First-principles data

Task: estimate the r2SCAN+rVV10 result for a surface W atom (bonded to 10 W, and to O of the adsorbate; 0.1 Å above the adsorbate-free surface's top heavy atom; one of 2 alike) beside reacted MoO2Cl2 (split into ClMoO2 (on W) and Cl (on W)) on bare W(110) surface (coverage 0.88 per nm²) (remark: other products may be lower).
Answer: shortest bond length W-W 2.70 Å, longest bond length W-W 3.33 Å and bond length W-O (to the adsorbate) 1.95 Å